We ran optB88-vdW//rev-vdW-DF2 on IrCp(CO)2 adsorbed on Ir(211) precovered with 7.7 CO per nm² (surface cell area 1.82 nm²) (remark: the same calculation in rev-vdW-DF2 missed its lab check on clean surfaces; an adsorbate's ring lies on the surface, and has nearly left its metal; an adsorbed state may be short-lived; a pose with a barely broken bond is lower; it may split as it lands) and found that its change in E_ads with respect to the pristine surface (positive = less strongly bound) is 1.90 eV.
When MoCl4 adsorbed on Mo(321) precovered with 10.8 O per nm² (1.11 nm² cell) is calculated with r2SCAN+rVV10//rev-vdW-DF2 (remark: the same calculation in rev-vdW-DF2 missed its lab check on clean surfaces; the layer rearranges into a higher form than its reference, and a lower one may exist; it may split as it lands; an adsorbed state may be short-lived), the change in E_ads with respect to the pristine surface (positive = less strongly bound) is 2.67 eV.
We ran optB88-vdW//rev-vdW-DF2 on atomic H adsorbed on Ru(10-15) precovered with 1.2 cymene per nm² (1.69 nm² cell, cymene: p-cymene) (remark: the same calculation in rev-vdW-DF2 missed its lab check on clean surfaces; the clean surface's cell may differ in width) and found that its change in E_ads with respect to the pristine surface (positive = less strongly bound) is -0.25 eV.
We ran rev-vdW-DF2 on SiH2I on Me-amd-precovered Co/Si-terminated CoSi(100) (3.2 Me-amd/nm²) (1.56 nm² cell, Me-amd: N,N'-dimethylacetamidinate) (remark: this method missed its lab check on clean surfaces; the layer has a lower arrangement that the search missed; the clean surface's cell may differ in width) and found that its change in E_ads with respect to the pristine surface (positive = less strongly bound) is 1.20 eV.